formula & symmetry & theory & in-plane strain for the best match to the Ni(001) substrate without symmetry breaking [%] & minimum matching area on Ni(001) within 2% lattice mismatch [Å²] & lattice mismatch strain with Ni(001) for the best simple match that retains symmetry [%] & epitaxial strain on Ni(001) (best simple match) [%] \\
\hline
tetragonal Mn$_6$CrO$_7$ & I-4m2, tetragonal & r2SCAN & 4.2 & 54 & 4.2 & 4.2 \\
MnTa2O6 & P42/mnm & r2SCAN & 3.1 & 175 & 3.1 & 3.1 \\